N2H4* → NH2NH* + H* on Ru(0001) precovered with 5.9 O/nm² (1.02 nm² cell) was studied in rev-vdW-DF2, where its N-H distance in the transition state (breaking bond) equals 1.56 Å, its magnitude of the transition state's imaginary frequency (rigid slab) equals 1030 cm-1, its net Bader charge on the adsorbate in the transition state equals -0.10 e and its zero-point correction to the forward barrier equals -0.26 eV.

the reaction Hf(CH3O)(MeCp)2(NH2)* → Hf(CH3OH)(MeCp)2(NH)* on Hf/N-terminated HfN(100) was studied in rev-vdW-DF2 (remark: the barrier may be far too high, as the path may not begin at the reactant's lowest pose), where its N-H distance in the transition state (breaking bond) equals 1.48 Å, its O-H distance in the transition state (forming bond) equals 1.12 Å, its magnitude of the transition state's imaginary frequency (rigid slab) equals 689 cm-1, its net Bader charge on the adsorbate in the transition state equals -0.59 e and its zero-point correction to the forward barrier equals -0.11 eV.

*NH3 → *NH2 + *H on NH*-precovered Ir(211), 9.1 NH* nm⁻² (1.09 nm² cell) was studied in rev-vdW-DF2, where its N-H distance in the transition state (breaking bond) equals 1.75 Å, its magnitude of the transition state's imaginary frequency (rigid slab) equals 329 cm-1, its net Bader charge on the adsorbate in the transition state equals -0.13 e and its zero-point correction to the forward barrier equals -0.20 eV.

CH2NH2(ads) → CH2NH(ads) + H(ads) on Al-terminated Ni2Al3(10-11) was studied in rev-vdW-DF2, where its N-H distance in the transition state (breaking bond) equals 1.60 Å, its magnitude of the transition state's imaginary frequency (rigid slab) equals 1172 cm-1, its net Bader charge on the adsorbate in the transition state equals -1.59 e and its zero-point correction to the forward barrier equals -0.24 eV.